DFT results

HexSH adsorbed on bare θ-TaN(0001), ending in Ta (coverage 1.12 per nm², intact) was studied in vdW-DF2 (remark: the surface is metastable, as it has a lower form; at best metastable, as a reacted form is lower in r2SCAN+rVV10), where its minimum S-Ta distance between adsorbate S and surface Ta equals 2.54 Å.